compound; symmetry; method; remark; result
I222 Ag2BaSnSe4 (010) with a F-43m ZnTe (111)A overlayer, lattice match 2; -; r2SCAN+rVV10; -; "work of separation 0.751 J m⁻²; shortest interatomic distance across the interface 2.43 Å; interfacial dipole energy 0.0107 eV"
Fm-3m Na2Te (111) with a Fm-3m Ag (111) overlayer; -; r2SCAN+rVV10; -; "shortest interatomic distance across the interface 2.95 Å; interfacial dipole energy 1.97 eV"
TlInTeO6; #150; an optimally tuned hybrid with spin-orbit coupling; -; calculated band-gap energy 2.3 eV
MoSSe/MoSe2 heterobilayer; -; r2SCAN+rVV10 with HSE06 band edges; -; conduction band discontinuity ΔE_c (positive if higher in MoSSe) 0.175 eV
MgInF3; Pm-3m; DFT-HSE06; or more; min[E_VB1(k) − E_VB2(k)] for the top two valence bands near the VBM (HSE06) 3.00 eV
Pn-3m SiC2N4 (110) with a Fm-3m Co2FeAl (110) overlayer; -; r2SCAN+rVV10; -; "shortest interatomic distance across the interface 1.94 Å; interfacial dipole energy 0.756 eV"
In0.25Ga0.75As0.6875Sb0.3125–GaAsSb (Sb fraction 0.5625) heterointerface, pseudomorphic on InP(001); -; HSE06 with spin–orbit coupling; -; "conduction band discontinuity ΔE_c (positive if higher in GaAs0.4375Sb0.5625) 0.267 eV; valence band discontinuity ΔE_v (positive if higher in In0.25Ga0.75As0.6875Sb0.3125) -0.124 eV; calculated bandgap of In0.25Ga0.75As0.6875Sb0.3125 0.550 eV; calculated bandgap of GaAs0.4375Sb0.5625 0.693 eV"
P4/mmm Ba2Nb5O9 (001)/Fm-3m K2Te (111) interface; -; r2SCAN+rVV10 with HSE06 band edges; this method failed a lab check: a barrier's change between two metals on one substrate; "electron barrier height 0.869 eV; hole barrier height 1.91 eV"
P63mc InN (10-10) with a R-3m MoB2 (01-12) overlayer; -; r2SCAN+rVV10; -; "shortest interatomic distance across the interface 1.44 Å; interfacial dipole energy -0.0572 eV"
Fm-3m NaF(100) on P42/m PdS(001); -; r2SCAN+rVV10 with HSE06 band edges; -; "valence band discontinuity ΔE_v (positive if higher in NaF) -3.30 eV; conduction band discontinuity ΔE_c (positive if higher in NaF) 4.65 eV"
InGaAs2 (001) with a WSi2 overlayer; -; r2SCAN with HSE06 band edges; "this method failed a lab check: a barrier's change between two contacts on one III–V crystal; this method failed a lab check: a barrier's change between two nitrides or other such compounds on Si or Ge"; "electron barrier height -0.0250 eV; hole barrier height 0.544 eV"
RbScSiO4; #82; evGW0 from r2SCAN; -; minimum vertical QP gap in eigenvalue-only self-consistent GW with fixed W (evGW0) 7.48 eV
P6322 Ni3N(0001) on Fm-3m CdO(100); -; r2SCAN+rVV10 with HSE06 band edges; this method failed a lab check: a barrier's change between two metals on one substrate; "electron barrier height -1.11 eV; hole barrier height 1.99 eV"
interface between Ir (111) and ZrSiO4 (100) (zircon type); -; r2SCAN+rVV10; this method failed a lab check: a work of adhesion's change between two substrates; "work of separation 1.09 J m⁻²; metal–substrate work of adhesion W_a (not exceeding 2σ_metal) 1.09 J m⁻²; contact angle 129 °"
Fm-3m Li2O (111)/Immm RbO (013) junction; -; r2SCAN+rVV10 with HSE06 band edges; -; "valence band discontinuity ΔE_v (positive if higher in Li2O) -2.81 eV; conduction band discontinuity ΔE_c (positive if higher in Li2O) 0.354 eV"
Fm-3m NaBr (100)/F-43m CdS (100) junction; -; r2SCAN+rVV10 with HSE06 band edges; -; "valence band discontinuity ΔE_v (positive if higher in NaBr) -1.39 eV; conduction band discontinuity ΔE_c (positive if higher in NaBr) 1.84 eV"
Im-3m Mo (110)/I4mm BaSrTi2O6 (100) [perovskite (110)] interface; -; r2SCAN+rVV10 with HSE06 band edges; this method failed a lab check: a barrier's change between two metals on one substrate; "electron barrier height 0.0970 eV; hole barrier height 3.21 eV"
F-43m ZnTe (110) with an Im-3m W (110) overlayer; -; r2SCAN+rVV10; -; "shortest interatomic distance across the interface 2.59 Å; interfacial dipole energy 1.28 eV"
ZrSeS on PtSeS; -; r2SCAN+rVV10 with HSE06 band edges; this method failed a lab check: barrier for holes; valence band discontinuity ΔE_v (positive if higher in PtSeS) -0.467 eV
MgNb4N3; R-3m; DFT-r2SCAN; -; ΔH_f -1.0 eV per atom
Al with K in solid solution (600 K); -; DFT-r2SCAN; -; "ΔG_seg (bulk → GB) -1.77 eV; most negative segregation energy -2.53 eV; solute misfit volume 22.2 Å3"
In0.625Ga0.375As0.9375P0.0625–InAlAs (In fraction 0.5) heterointerface, pseudomorphic on InP(001); -; HSE06 with spin–orbit coupling; -; "conduction band discontinuity ΔE_c (positive if higher in In0.5Al0.5As) 0.566 eV; valence band discontinuity ΔE_v (positive if higher in In0.625Ga0.375As0.9375P0.0625) 0.268 eV; calculated bandgap of In0.625Ga0.375As0.9375P0.0625 0.595 eV; calculated bandgap of In0.5Al0.5As 1.43 eV"
monolayer WS2 contacted by Pt (110); -; r2SCAN+rVV10 with HSE06 band edges; this method failed a lab check: a barrier's change between two contacts, against spectra; "electron barrier height 0.994 eV; hole barrier height 1.07 eV"
AgNbO3–CaSnO3 heterointerface, pseudomorphic on KTaO3(001); -; a dielectric-dependent hybrid with spin–orbit coupling; this method failed a lab check: barrier for electrons; conduction band discontinuity ΔE_c (positive if higher in CaSnO3) 1.08 eV